Lu2Pd2Ge (lutetium palladium germanide) (space group Immm, #71) by SCAN (remark: doubtful: it includes the strain energy of another functional's geometry) -> formation energy from the elements -0.95 eV per atom
Mg5ZnO6 (magnesium zinc oxide) (space group P-6m2, #187) by DFT-LDA -> formation energy from the elements -2.91 eV per atom
Li2Ni3Si (lithium nickel silicide) (space group R-3m, #166) by mBEEF -> formation energy from the elements -0.32 eV per atom
AuMnS2 (gold manganese sulfide) (space group R-3m, #166) by SevenNet-l3i5 (machine-learned potential) -> formation energy from the elements -0.47 eV per atom
MgCd2ZnSe4 (magnesium cadmium zinc selenide) (space group P-42m, #111) by GGA-PBEsol -> formation energy from the elements -0.74 eV per atom
LiAgPb2Cl6 (lithium silver lead chloride) (space group R3, #146) by MACE-MPA-0 (machine-learned potential) -> formation energy from the elements -1.25 eV per atom
AlB3N3As (space group R3m, #160) by r2SCAN meta-GGA -> formation energy from the elements -0.51 eV per atom
divanadium nitride (space group Pnnm, #58) by RPA@r2SCAN -> formation energy from the elements -0.95 eV per atom [observed: V2N (P-31m): formation enthalpy = -264.5 kJ/mol (298 K)]
In3AlN2As2 (space group R3m, #160) by GGA-PBEsol -> formation energy from the elements 0.01 eV per atom
BaS3 (space group Aea2) by PBEsol+D3(BJ) -> formation energy from the elements -1.46 eV per atom
ScIn3Se6 (scandium indium selenide) (space group R3m, #160) by PET-OMat-S+D3(BJ) (machine-learned potential) -> formation energy from the elements -0.78 eV per atom
Cs2TeBr4I2 (space group C2/m, #12) by PET-OMAD-S+D3(BJ) (machine-learned potential) -> formation energy from the elements -1.32 eV per atom
intermetallic NbRuPd (space group P6_3/mmc, #194) by MS-PBEl -> formation energy from the elements -0.24 eV per atom
ordered Mg0.5Hg0.5Se (space group Pmn2_1, #31) by r2SCAN meta-GGA -> formation energy from the elements -0.85 eV per atom
TeAsI (space group P6_3mc, #186) by rVV10 -> formation energy from the elements -0.30 eV per atom
intermetallic MgSrCu2 (space group P6_3/mmc, #194) by r2SCAN meta-GGA -> formation energy from the elements -0.06 eV per atom